Simulation summary

Formula & Symmetry & System & Functional & Remark & Largest spin moment on one atom [μB] \\
\hline
tetragonal MnGe4Se5 & I4 & - & optPBE-vdW & - & 4.176 \\
Bi2Sb2S3Te3 & - & Cd substituting for Bi in a sheet, 1 in 4 & r2SCAN & - & 0.163 \\
monoclinic ZrO2 & P21/c & V substituting for Zr, 1 in 8 & optB88-vdW & doubtful: differences from other cells or methods may come from unequal k-meshes, smearings or other settings & 0.929 \\
lacunar spinel V4GaSe8 & F-43m & (001) surface, 5.0 Å film & HISS & doubtful & 1.970 \\